## non-crystalline InGaZnO4 formed by cooling at 3 kelvin per picosecond, In atom (neighbours O at 2.12, 2.12, 2.27, 2.40 and 2.46 Å; H at 1.75 Å; nearest metal In at 3.23 Å; 1.75 Å from the defect) at an O vacancy holding one H (charge -1; as H on metal; the missing O was bonded to 2 In and 1 Ga; nearest metals Ga at 1.5 Å, In at 1.8 Å, In at 2.3 Å, Zn at 3.1 Å and Zn at 3.2 Å)
r²SCAN results
remark: such values missed their lab check, which had only other elements; a learned potential made the glass; it may ionize in a larger cell; metals trap two of the electrons, and in HSE06 such forms are almost never as stable as charge +1
nuclear quadrupole interaction constant C_Q(¹¹⁵In): -239 MHz
electric-field-gradient (EFG) asymmetry η: 0.09